DFT results

PET-OMat-S+D3(BJ) (machine-learned potential) run on BaAu2Te2 (I4/mmm) (remark: without LO-TO splitting) finished: ω_max(Γ) = 131 1/cm
DFT-HSE06 run on GaVO4 (Fd-3m) finished: cell volume per atom = 11.4 Å³ per atom
DFT-HSE06 run on Au4Si (I-42m) finished: cell volume per atom = 18.0 Å³ per atom
DFT-PBEsol run on Au2CdZn3AlGaS8 (P1) finished: cell volume per atom = 20.5 Å³ per atom
DFT-r2SCAN run on PtGeS (P213) finished: calculated bandgap = 1.21 eV
DFT-HSE06 run on LaGa6Si (P4/mmm), lattice fixed to that of LaGa6Al finished: calculated bandgap = 0.00 eV
DFT-HSE06 run on ScZn2Al3 (P6/mmm) finished: lowest zone-center optical phonon frequency (negative if imaginary) = 35.58 1/cm
DFT-r2SCAN run on CrCo2Ga (I4/mmm) (remark: doubtful: two programs disagree under PBEsol) finished: density = 8.714 g/cm3
DFT (LDA) run on Au2In (I4/mmm) finished: mean density of states in a window of roughly ±0.2 eV centred on E_F = 0.314 states/eV per atom, average Fermi velocity = 11.11 10⁵ m/s
DFT (LDA) run on ZrNbAl6 (Cmmm) finished: cell volume per atom = 16.1 Å³ per atom
revTPSS run on In5AlAs6 (P-4m2), lattice fixed to that of In5AlP6 finished: calculated lowest direct bandgap = 0.656 eV
optB88-vdW run on YInCu (I4mm) finished: enthalpy of formation = -0.23 eV per atom